Calculations on Ni$_{3}$Mo in P6$_{3}$/mmc, No. 194 with vdW-DF3-opt1 yield a near-Fermi-level density of states (DOS, window half-width ≈ 0.2 eV) of 1.030 states/eV per atom.